DFT results

Formula; System; Method; Remark; Log10 of the net rate per site in s⁻¹, ignoring competing reactions (250 °C); Log10 of the net rate per site in s⁻¹, ignoring competing reactions (400 °C); Log10 of the net rate per site in s⁻¹, ignoring competing reactions (550 °C)
amorphous SiO2 with 4.1 OH per nm²; "reaction [C4H9O3P]H* + MoO2Cl2 → [C4H9O3P]MoO2Cl* + HCl at a full inhibitor layer of butylphosphonic acid (bound by BuPO3H2 + OH* → PC4H10O3* + H2O; 3.4 per nm²), less one molecule per cell,, 1.45 nm² cell, gas at 10 Pa"; transition-state theory on HSE06-D3(BJ)//r2SCAN+rVV10; "not checked against measurements; a chelated product may be lower; one patch of a glass that a learned potential made; the slab has a lower form; with estimated vibrations"; 4.2; 4.0; 3.7